Calculated properties

RhCu2Se4 (space group P2/m, No. 10), Cl_Se (next to 2 Cu and 2 Rh), site fraction 1/16 by GAM -> substitution energy E_sub -0.87 eV